[PBEsol] MnFe6Ga [P-6m2], neutral Fe vacancy (site 1 of 2), 24-atom cell, from the pure elements (remark: doubtful): defect formation energy = 1.96 eV
[PBEsol] Co2FeAl [Fm-3m], Sn substituting for Fe, 1 in 8: energy of substitution = 0.79 eV
[HSE06] Sc₃AgIn₂ [P3̄m1, No. 164], (101̄0) surface plane, thickness t = 4.3 Å: electron work function = 3.53 eV
[LDA] ordered GeSSe₀.₅Te₀.₅ [Pm, No. 6]: density of electronic states g(E) within roughly 0.4 eV on either side of the Fermi level = 0.289 states/eV per atom
[HSE06+D3(BJ)] hexagonal W₂N₃, two-dimensional structure, number of layers: 1 (remark: doubtful: it includes the strain energy of another functional's geometry): formation enthalpy = 0.08 eV per atom
[r2SCAN+SOC] PbSe₂ [I4/mcm, No. 140], Sb_{Se}, site fraction 1/16: energy of substitution = 0.84 eV
[MS0] Cu₂VSe₃S [Cm, No. 8] (remark: doubtful: it includes the strain energy of another functional's geometry): formation enthalpy = -0.40 eV per atom
[r2SCAN] NaBa3Ta2O9 [P-3m1]: a = 5.881 Å, unit cell dimension c = 7.313 Å
[HSE06] V3Cr3Ge2 [R32]: calculated electronic band gap = 0.00 eV
[HSE06] Rb₂Zn₂OS₂ [C2/m, No. 12], V_{O}⁰, pure-element reservoirs, 28-atom supercell: defect formation energy = 4.01 eV
[PET-OMat-S (machine-learned potential)] TiNb₂Mn₃ [P4/mmm, No. 123]: bulk modulus K = 192 GPa
[r2SCAN+rVV10] V₃C [Cmcm, No. 63]: V/N = 10.7 Å3/atom
[HSE12s] TiNbV [P4/nmm, No. 129], (110) surface plane, thickness t = 8.9 Å (remark: doubtful: it includes the strain energy of another functional's geometry): surface energy per unit area = 2.38 J/m2
[r2SCAN] Ba₂CdAsBi [Cmc2₁, No. 36], (110) surface plane, thickness t = 9.1 Å: EA = 1.85 eV
[PBEsol] LaScPd6 [P4/mmm], neutral Pd vacancy (next to 8 Pd and 4 Sc), 32-atom cell, from the pure elements: defect formation energy = 1.99 eV
[r2SCAN+D3(BJ)+SOC] Ta₄WRu₃ [I4/mmm, No. 139], V_{Ta}⁰, supercell of 32 atoms: density of electronic states g(E) within roughly 0.4 eV on either side of the Fermi level = 0.541 states/eV per atom